We ran HSE06 ΔSCF on r2SCAN+rVV10 geometries on a surface Hf atom (bonded to 6 O, and to F of the adsorbate; 1.1 Å below the adsorbate-free surface's top heavy atom) beside intact adsorbed HF on hydroxylated m-HfO₂(001) at a bridging OH coverage of 7.6 nm⁻² (coverage 0.95 per nm²) (remark: its lab check passed, but had no case like this; at best metastable, as a reacted form is lower; less sure for a transition metal in a compound) and found that its core-level Hf 4f7/2 binding-energy shift (relative to the substrate's own line) is 0.24 eV.